Within DFT-LDA, Na2ZnHgH6 (Fm-3m) is found to have a density of states within about 0.4 eV of the Fermi level of 0.107 states/eV per atom.
Selenium at a substitutional site (site 1 of 2) in tellurium (P4/mmm) (12.5% Se substitution) was studied in PBE+D3, where its density of states within about 0.4 eV of the Fermi level equals 0.562 states/eV per atom.